{"compound": "Ga3Al3N4As2", "space_group": "P3m1", "method": "PBEsol", "ΔH_f [eV per atom]": -0.42}
{"compound": "SrYAl4", "space_group": "I-4m2, #119", "method": "HSE06", "ΔH_f [eV per atom]": -0.32}
{"compound": "La2O", "space_group": "P6_3mc, #186", "method": "WC", "remark": "doubtful: it includes the strain energy of another functional's geometry", "ΔH_f [eV per atom]": -1.80}
{"compound": "YAlAs2", "space_group": "P3m1", "method": "r2SCAN", "ΔH_f [eV per atom]": -0.82}
{"compound": "W2RuPt3Ni2", "space_group": "Fmmm, #69", "method": "r2SCAN-L", "remark": "doubtful: it includes the strain energy of another functional's geometry", "ΔH_f [eV per atom]": -0.01}
{"compound": "PdNi2Al3", "space_group": "P4/mmm", "method": "r2SCAN", "ΔH_f [eV per atom]": -0.74}
{"compound": "lithium gallium ditelluride", "space_group": "I4/mcm, #140", "method": "HSE06", "ΔH_f [eV per atom]": -0.62}
{"compound": "CdTi2O5", "space_group": "Cmcm", "method": "SevenNet-0 (machine-learned potential)", "ΔH_f [eV per atom]": -2.55}